DFT results

Q: What does DFT-r2SCAN give for IrNi₈ (space group I4/mmm)?
A: The rms vibrational amplitude of nickel along a single axis at T = 0 K is 0.039 Å and the rms vibrational amplitude of iridium along a single axis at T = 0 K is 0.027 Å.

Q: What does r2SCAN+rVV10 give for antifluorite K₂Se?
A: The rms vibrational amplitude of potassium along a single axis at T = 0 K is 0.066 Å and the rms vibrational amplitude of selenium along a single axis at T = 0 K is 0.052 Å.